## CaNbVO6 in Cm
GW (G0W0 from r2SCAN) results
calculated band gap: 4.46 eV

## LaCu2Ga2 in I4/mmm
HSE06 results
calculated band gap: 0.00 eV